DFT results

* RbK2As7 (rubidium potassium arsenide) (P-1): DD-RSH-CAM with spin-orbit coupling calculated excess of the least direct gap over the band gap by DD-RSH-CAM 0.00 eV
* CsCl-type CsH (Pm-3m): DD-RSH-CAM with spin-orbit coupling calculated excess of the least direct gap over the band gap by DD-RSH-CAM 0.00 eV
* KCl (potassium chloride): DD-RSH-CAM calculated excess of the least direct gap over the band gap by DD-RSH-CAM 0.00 eV
* AlSCl (Pca21): DD-RSH-CAM calculated excess of the least direct gap over the band gap by DD-RSH-CAM 0.08 eV
* TlW6Br9Cl4 (Imm2): DD-RSH-CAM with spin-orbit coupling calculated excess of the least direct gap over the band gap by DD-RSH-CAM 0.07 eV
* InTeCl (P21/c): DD-RSH-CAM with spin-orbit coupling calculated excess of the least direct gap over the band gap by DD-RSH-CAM 0.00 eV
* Sr3PBr3 (Pm-3m): DD-RSH-CAM with spin-orbit coupling calculated excess of the least direct gap over the band gap by DD-RSH-CAM 0.00 eV
* MgAl2S4 (Imma): DD-RSH-CAM calculated excess of the least direct gap over the band gap by DD-RSH-CAM 0.00 eV
* CsLiZn2Br6 (cesium lithium zinc bromide) (P1): DD-RSH-CAM with spin-orbit coupling calculated excess of the least direct gap over the band gap by DD-RSH-CAM 0.00 eV
* ZnAlPSe (Pmn21): DD-RSH-CAM with spin-orbit coupling calculated excess of the least direct gap over the band gap by DD-RSH-CAM 0.02 eV
* CsZnSb (cesium zinc antimonide) (P63/mmc): DD-RSH-CAM with spin-orbit coupling calculated excess of the least direct gap over the band gap by DD-RSH-CAM 0.17 eV
* Be4In3Al5S16 (beryllium indium aluminum sulfide) (R-3m): DD-RSH-CAM with spin-orbit coupling calculated excess of the least direct gap over the band gap by DD-RSH-CAM 0.04 eV